Simulation summary

1. bare Ru(0001) surface, O atom (in C3NiO3; bonded to C; O-C 1.17 Å; one of 2 alike) of the adsorbed product of the step Ni(CO)4 → Ni(CO)3* + CO*, adsorption density 0.99 nm⁻²: r2SCAN+rVV10 (remark: the product may have lower forms) height relative to the topmost heavy atom of the surface before adsorption 3.1 angstrom
2. bare rutile TiO2(110), ordered monolayer of the thiol C12H26S (R-SH → RS* + H*, R = dodecyl, H* on a surface anion): rev-vdW-DF2 (remark: not checked against measurements; sensitive to the slab's thickness; a small difference, which magnifies errors; at one density or more, protons moved, so the layer isn't quite the equation's product) reaction energy ΔE_r per molecule inserted into the monolayer (from 2.61 to 3.49 molecules/nm², negative if downhill) -1.8 eV
3. SiMe4 adsorbed on a free sheet of graphene, associative (non-dissociative) adsorption at 0.77 nm⁻²: r2SCAN+rVV10 surface preparation energy (distortion to the adsorption geometry) 0.00 eV, deformation energy of the adsorbate 0.00 eV, adsorbate-surface interaction energy relative to the deformed fragments -0.33 eV, non-local van der Waals contribution to the adsorption energy -0.24 eV
4. gas-phase reaction ZnMe(NEt2) → ZnMe(NHEt) + C2H4: ωB97M-V//PBE0-D3(BJ) (remark: not checked against measurements) enthalpy of reaction at 298 K 81.3 kJ mol⁻¹, G(products) − G(reactants) at 298 K and 1 bar 30 kJ mol⁻¹, G(products) − G(reactants) at 500 K and 1 bar -6 kJ mol⁻¹, G(products) − G(reactants) at 700 K and 1 bar -42 kJ mol⁻¹
5. amorphous Ta2O5 with 4.7 OH per nm², reaction OH* + BuSH → SBu* + H2O (BuSH = butanethiol), 1.27 nm² cell, gas at 10 Pa: transition-state theory on r2SCAN+rVV10 (remark: this method missed its lab check on sticking probabilities; a lower path may exist; one patch of a glass that a learned potential made; the slab has a lower form) log10 of the net rate per site in s⁻¹ at 150 °C, for this reaction in the absence of competing ones -0.2, log10 of the net rate per site in s⁻¹ at 250 °C, for this reaction in the absence of competing ones -0.3, log10 of the net rate per site in s⁻¹ at 350 °C, for this reaction in the absence of competing ones -0.5, log10 of the net rate per site in s⁻¹ at 450 °C, for this reaction in the absence of competing ones -0.7
6. La_Hf–V_O complex at the 180° (100) domain wall in orthorhombic Pca2_1 Hf0.5Zr0.5O2, flipped tetragonal pattern, in-register polar layers, cation layers alternate along c, pair at (0, 0, 0) and (-0.25, -0.25, -0.25) of nonpolar parent cell, total charge +1, O site CN 3, DW area 51 Å²/pair: HSE06 on r2SCAN+rVV10 geometries (remark: not checked against measurements; the defect changes its form as the wall passes; uncorrected for its images' field, which can attract the wall) absolute value of the defect energy difference between the two domains 1.490 eV
7. Y,Ce-codoped t-ZrO2 (P42/nmc) with 6.25% Y and 3.12% Ce on the cation sublattice and 1.56% of O sites vacant for charge compensation, fully relaxed, single Zr29Y2CeO63 SQS: DFT (PBEsol) (remark: the same calculation in r2SCAN+rVV10 missed its lab check) relative energy with respect to the ferroelectric Pca2_1 phase -5.5 meV per formula unit
8. an O vacancy in amorphous InGaZnO4 of low density (5.24 g/cm³): HISS (remark: a learned potential made the glass; not checked against measurements) σ(E_m,min) over sites, single vacancy hop, q = +2 0.33 eV
9. bare Mo(110), reaction MoO2Cl2 → MoO2Cl* + Cl* at a full inhibitor layer of trimethoxy(propyl)silane (bound by Si(nPr)(OMe)3 → SiC5H13O2* + CH2O* + ½ H2; 2.0 per nm²), less one molecule per cell,, 1.54 nm² cell: rev-vdW-DF2//r2SCAN+rVV10 (remark: not checked against measurements) reaction energy before product desorption, relative to the separated reactants -5.07 eV
10. the intermediate in the aqueous cleavage of the Si-F bond of Si(OSiH3)(OH)2-F (a cluster model of fluorinated SiO2) by water (helped by HF), 3 further explicit waters, etchant at 1 mol/L, associative path; at this point: adduct: ωB97M-V/SMD//B3LYP-D4 Wiberg bond index of the Si–F bond to the leaving group 0.49, IAO-derived charge of the silicon center 1.92 e, leaving F atom charge (IAO) -0.64 e
11. wurtzite AlN in P63mc, point defect H_i, charge state -1, free-carrier scattering neglected, defect concentration 1 × 10²⁰ cm⁻³, directionally averaged: HSE06 (partly with r2SCAN force constants) + T-matrix and Boltzmann transport (remark: the same calculation in r2SCAN missed its lab check on dopants that give free carriers; the defect's scattering is probably a little low) reduction in lattice thermal conductivity at room temperature 23 %, additional thermal resistivity at room temperature 0.87 m K/kW
12. Au in Fm-3m, freestanding [111]-oriented nanowire, 0.99 nm in diameter,, 31-atom repeat unit: DFT (r2SCAN) mean relative bond-length change Δd/d_0 on relaxing the ideal bulk-truncated structure -1.2 %, maximum wire width measured from nucleus to nucleus 8.4 angstrom
13. clean TiN(100) surface, reaction Et2S → C4H9S* + H* (by C-H scission, with the H going to the surface's N; Et2S = diethyl sulfide), supercell area 1.16 nm², p_gas = 10 Pa: transition-state theory on optB88-vdW//r2SCAN+rVV10 (remark: r2SCAN+rVV10 missed its lab check on sticking probabilities; the product can fall back, so it assumes a further step that takes 1 s; with estimated vibrations) log10 of the net rate per site in s⁻¹ at 150 °C, for this reaction in the absence of competing ones -13.8, log10 of the net rate per site in s⁻¹ at 250 °C, for this reaction in the absence of competing ones -13.5, log10 of the net rate per site in s⁻¹ at 350 °C, for this reaction in the absence of competing ones -13.3, log10 of the net rate per site in s⁻¹ at 450 °C, for this reaction in the absence of competing ones -13.2
14. gaseous SnMe(NH2)2⁺, singlet, cation of: diamido(methyl)tin: ωB97X-D3(BJ) q_Hirshfeld(Sn) 0.90 e, q_Hirshfeld(CH₃) 0.10 e, Hirshfeld partial charge of each amido group 0.00 e
15. lone titanium adatom on suspended monolayer 1H-WS2 with a tungsten monovacancy: HSE06+rVV10 on r2SCAN+rVV10 geometries (remark: the same calculation in r2SCAN+rVV10 missed its lab check) −ΔE_ads at the most stable site, relative to the free atom 12.48 eV, energy relative to an adatom on the pristine sheet at its deepest site -10.83 eV
16. pristine W(110), reaction Hf(NMe2)4 → C8H23HfN4* + H* (by C-H scission; Hf(NMe2)4 = tetrakis(dimethylamido)hafnium) at a full inhibitor layer of 1,3-dimethylimidazol-2-ylidene (bound by IMe → C5H7N2* + ½ H2; 3.4 per nm²), less one molecule per cell,, supercell area 1.48 nm², p_gas = 10 Pa: transition-state theory on rev-vdW-DF2//r2SCAN+rVV10 (remark: not checked against measurements; assumes that the H is carried off; with estimated vibrations) log10 of the net rate per site in s⁻¹ at 150 °C, for this reaction in the absence of competing ones -3.9, log10 of the net rate per site in s⁻¹ at 250 °C, for this reaction in the absence of competing ones -4.5, log10 of the net rate per site in s⁻¹ at 350 °C, for this reaction in the absence of competing ones -4.8
17. a-Al2O3 with an areal fluorine density of 7.2×10¹⁴ cm⁻², ligand transfer F* + SiCl3(CH3) → Cl* + SiFCl2(CH3), which hands Cl to a top Al atom (originally bonded to 2 O and 2 F), A = 1.11 nm² per surface cell: transition-state theory on HSE06-D3(BJ)//r2SCAN+rVV10 (remark: r2SCAN+rVV10 missed its lab check on barriers; one patch of a glass that a learned potential made; the barrier may be largely the molecule's release from another site; the surface is metastable, as it has a lower form) log10 of the gas-surface reaction rate per open site in s⁻¹ at 1 Torr and 150 °C, gas phase as the initial state 0.1, log10 of the gas-surface reaction rate per open site in s⁻¹ at 1 Torr and 250 °C, gas phase as the initial state 0.1, log10 of the gas-surface reaction rate per open site in s⁻¹ at 1 Torr and 350 °C, gas phase as the initial state 0.1, lg(k/s⁻¹) at 150 °C, reactant already adsorbed 2.8, lg(k/s⁻¹) at 250 °C, reactant already adsorbed 4.4, lg(k/s⁻¹) at 350 °C, reactant already adsorbed 5.6
18. first intermediate in the aqueous cleavage of the Si-Si bond of Si(SiH3)2(OH)-SiH3 (a cluster model of silicon) by water, 6 further explicit waters, in pure water, associative path; at this point: adduct: ωB97M-V/SMD//B3LYP-D4 WBI(Si–Si_leaving) 0.78, IAO-derived charge of the silicon center 0.71 e, leaving Si atom charge (IAO) 0.14 e
19. A15 V3Ir, cell and coordinates from the r²SCAN meta-GGA: hybrid DFT (HSE06) resistivity–mean free path product, constant-λ approximation 15.8 ×10⁻¹⁶ Ω m²
20. formation of CH2* and CH* from CH2CH* on the Mo/N-terminated (001) facet of β-phase Mo2N: harmonic transition-state theory on rev-vdW-DF2 (remark: this method missed its lab check on barriers) log10 of the forward rate constant in s⁻¹ at 200 °C 4.7, log10 of the forward rate constant in s⁻¹ at 300 °C 6.1, log10 of the forward rate constant in s⁻¹ at 400 °C 7.1, log10 of the reverse rate coefficient in s⁻¹ per surface site at 300 °C, for unit coverages of the reacting species 0.6
21. polar orthorhombic HfO2 (Pca2₁) with N on 3.12% of anion sites, charge-compensated by vacancies on 1.56% of O sites, Hf32O61N2 cell, film with (111) orientation at +2% equibiaxial strain: r2SCAN+rVV10 mean atomic charge of Hf from Bader analysis 2.72 e, mean atomic charge of O from Bader analysis -1.37 e, mean atomic charge of N from Bader analysis -1.74 e
22. gas-phase reaction HfCl4 + Si(O)(OSiH3)2 → Hf(OSiCl(OSiH3)2)Cl3, second reactant: a molecular model of a silanone, which is an Si=O; surface modeled: silica: ωB97M-V//ωB97X-D3(BJ) (remark: not checked against measurements) ΔH_rxn at 298 K -295.7 kJ mol⁻¹, reaction Gibbs energy Δ_rG at 100 °C and 1 bar -230.9 kJ mol⁻¹, reaction Gibbs energy Δ_rG at 200 °C and 1 bar -213.0 kJ mol⁻¹, reaction Gibbs energy Δ_rG at 300 °C and 1 bar -195.3 kJ mol⁻¹, reaction Gibbs energy Δ_rG at 400 °C and 1 bar -177.7 kJ mol⁻¹
23. SiO2/strained-Si0.5Ge0.5(001) (in-plane lattice constant of Si), O atom (bonded to 2 Si at 1.62 to 1.65 Å with an angle of 134°; 3.0 Å from the defect's centre; 1.4 Å into the amorphous SiO2 from the interface) at a Si dangling bond (backed by two Si and one Ge, a centre of the Pb family) with B in place of the Si (charge 0; 1.2 Å into the Si0.5Ge0.5 from the interface) in a stack: r2SCAN ΔSCF on HSE06 geometries (remark: atoms' shifts narrowly missed their lab check; one small model of the interface; the alloy is an ordered stand-in) oxygen 1s binding energy minus its average over the interior of the amorphous SiO2 lacking the defect -0.89 eV
24. a-GaZnO (Ga:Zn = 1:1), Zn atom (bonded to 4 O; 3.64 Å from the defect) at an O vacancy holding two H (charge +2; as one H on metal and a hydroxyl; the missing O was bonded to 2 Ga and 1 Zn; nearest metals Ga at 1.7 Å, Ga at 2.1 Å, Zn at 2.2 Å, Zn at 3.3 Å and Zn at 3.5 Å): DFT (r2SCAN) (remark: not checked against measurements; a learned potential made the glass; without the cell's charged background, about 0.2 eV higher per unit of positive charge; with the core hole its sign may differ) initial-state ΔBE(Zn 1s) vs. the Zn mean in the defect-free film -0.22 eV, Zn 1s binding energy shift in the initial-state approximation, relative to the same atom without the defect 0.12 eV
25. diamond-cubic Ge in Fd-3m, point defect B_Ge: DD-RSH-CAM minimum B–Ge interatomic distance in charge state -1 2.16 angstrom, off-center displacement of B (charge state -1) 0.04 angstrom
26. gaseous BH2(OH2), name: aquadihydridoboron: binary-encounter-Bethe (BEB) theory on Hartree-Fock orbitals with an ωB97M-V threshold (remark: not checked against measurements) maximum total ionisation cross section by electron impact 5.68 Å², electron energy at the peak of the ionisation cross section 68 eV
27. monoclinic Hf0.5Zr0.5O2, space group P21/c, epitaxially strained to the (011) plane of the polar phase at +3% biaxial strain, in its own lowest-energy orientation, single Hf16Zr16O64 SQS: HSE06 on r2SCAN+rVV10 geometries (remark: not checked against measurements) calculated energy band gap 5.5 eV
28. tetragonal (P42/nmc) Hf0.5Zr0.5O2 with Al on 6.25% of the cation sites and compensating vacancies on 1.56% of the O sites, stress-free, one quasi-random Hf15Zr15Al2O63 cell: r2SCAN+rVV10 effective coordination number (ECN) of Al 4.0, mean bond distance of Al to its bonded neighbours 1.820 angstrom, effective coordination number (ECN) of Hf 6.2, mean bond distance of Hf to its bonded neighbours 2.115 angstrom, effective coordination number (ECN) of Zr 6.6, mean bond distance of Zr to its bonded neighbours 2.149 angstrom
29. amorphous Si3N4 surface with 4.3 NH2 and 4.3 NH groups per nm², Hf atom (bonded to 4 I, and to 2 N of the surface) of intact adsorbed HfI4, adsorption density 0.86 nm⁻²: r2SCAN ΔSCF on r2SCAN+rVV10 geometries (remark: its lab check passed, but had no case like this; one small patch, and a learned potential made the glass; the surface is metastable, as it has a lower form; its calibration, in a metal, may not carry over; at best metastable, as a reacted form is lower; less sure, as electrons probably drifted into a level that the hole pulls down; less sure for a transition metal in a compound) Hf 4f7/2 core-electron binding energy (CEBE) from the adsorbate-free substrate's vacuum level on a scale anchored to one measured line 20.88 eV
30. w-GaN with 6.25% Zr and 2.08% compensating vacancies on the cation sublattice, zero external stress, random alloy modelled by one Ga44Zr3N48 SQS, no domain walls: r2SCAN+rVV10 (remark: not checked against measurements) C11 328 GPa, C12 134 GPa, C13 100 GPa, C33 348 GPa, C44 86 GPa
31. 41-degree asymmetric boundary joining the (1 -1 3) and (-2 -3 4) faces of two MnP-type RhSi grains: RPBE (remark: not checked against measurements) GBE 1.14 J/m²
32. CaTiO3 (perovskite), (110) film at +2% biaxial strain, space group Pna21, pseudocubic axes a ≤ b: DFT (PBEsol) (remark: not checked against measurements) lattice parameter along the a axis 3.806 angstrom, b-axis length 3.806 angstrom, c-axis length 3.880 angstrom, unit-cell volume per formula unit (V/Z) 56.16 Å³, mean interoctahedral B–X–B bond angle 153.6 °, max(abs(α − 90°), abs(β − 90°), abs(γ − 90°)) 2.2 °